| Compound | Symmetry | System | Method | Remark | Result |
|---|---|---|---|---|---|
| Zr2NiOsSb2 | P-4m2 | - | DFT-r2SCAN | - | formation energy -0.7 eV/atom |
| O<sub>4</sub>SeTe | P4<sub>2</sub>/m | - | the Bethe-Salpeter equation (on r²SCAN's bands) | - | binding energy of the lowest singlet exciton by the Bethe-Salpeter equation 0.675 eV; height of the first bright exciton above the lowest singlet 0.000 meV; separation of the lowest singlet from the first that isn't dark 0.000 meV; total oscillator strength of the first bright exciton 5.13 per nm³; best-polarised oscillator strength of the first bright exciton 15.4 per nm³; height of the lowest singlet exciton above the lowest triplet 518.4 meV |
| F<sub>3</sub>HgO<sub>7</sub>Ta<sub>3</sub> | Amm2 | - | DFT-HSE06 | - | formation energy -2.6 eV/atom |
| Cs<sub>2</sub>CuSTe<sub>3</sub>V | Pca2<sub>1</sub> | temperature: 300 | Boltzmann equation in r²SCAN | - | mean width of the phonons, as a share of their frequency, at 300 K by the Boltzmann equation in r2SCAN 9.27 % |
| (02-21)-oriented GaIn<sub>2</sub>Pd<sub>2</sub> surface | P-3m1 | - | DFT-r2SCAN | - | surface energy 1.1 J/m2 |
| InSn2SbO8 | C2/c | - | DFT-r2SCAN | - | density 6.99 g/cm³; energy above competing phases 15 meV/atom; cohesive energy 4.63 eV/atom |
| orthorhombic MgTiRuS4 (magnesium titanium ruthenium sulfide) | Imma | (110) surface plane | DFT-r2SCAN | perhaps lowered by a distortion | surface energy 0.6 J/m2 |
| CoMn<sub>3</sub>N<sub>4</sub> | C2/m | - | r²SCAN, quasi-harmonic to first order | - | mean linear thermal expansion at 300 K by r2SCAN 10.0 10⁻⁶/K; mean linear thermal expansion from 300 to 1000 K by r2SCAN 11.8 10⁻⁶/K; mean Grüneisen parameter at 300 K by r2SCAN 1.81; thermal pressure coefficient at 300 K by r2SCAN 6.97 MPa/K |
| PRuV | F-43m | temperature: 300 | Boltzmann equation in PET-MAD, on a structure that the potential relaxed and DFT didn't | - | share of the lattice thermal conductivity that is tunnelling between modes at 300 K by the Boltzmann equation in a learned potential 0.00 %; share of the heat-carrying phonons' scattering that is by four-phonon collisions at 300 K by the Boltzmann equation in a learned potential 5.0 %; free path beyond which half of the heat is carried at 300 K by the Boltzmann equation in a learned potential 56.4 nm; lattice thermal conductivity along a at 300 K by the Boltzmann equation in a learned potential 48.94 W/(m K); lattice thermal conductivity along b at 300 K by the Boltzmann equation in a learned potential 48.94 W/(m K); lattice thermal conductivity along c at 300 K by the Boltzmann equation in a learned potential 48.94 W/(m K) |
| iron tetrafluoride | I4<sub>1</sub>md | - | DFT-HSE06 | - | formation energy -2.1 eV/atom |
| pyrite-type nickel fluoride | - | temperature: 300 | Boltzmann equation in r²SCAN | without scattering by spins | mean lattice thermal conductivity in r2SCAN at 300 K 12.81 W/(m K); lattice thermal conductivity in its worst direction at 300 K by the Boltzmann equation in r2SCAN 12.81 W/(m K); ratio of the best direction's lattice thermal conductivity to the worst's at 300 K by the Boltzmann equation in r2SCAN 1.00 |
| Au<sub>3</sub>P<sub>6</sub>Si<sub>3</sub>Sn<sub>2</sub> | I-43m | - | DFT-r2SCAN | - | bulk modulus 92 GPa |